formula; system; functional; remark; mean bond length ⟨r⟩ of the stretching bonds [Å]
a-SiO2 terminated by OH at an areal density of 4.1 nm⁻²; "band of the Si-O stretch of OH bonded to Ru and Si (one mode per cell) at the reacting site before the step O-H* + O-Ru(EtCp)* → (O)2Ru* + EtCpH (earlier: Ru(EtCp)(dmpd) binds at O-H and loses dmpd as Hdmpd; dmpd = 2,4-dimethylpentadienyl), A_cell = 1.5 nm²"; rev-vdW-DF2; one small patch, and a learned potential made the glass; 1.668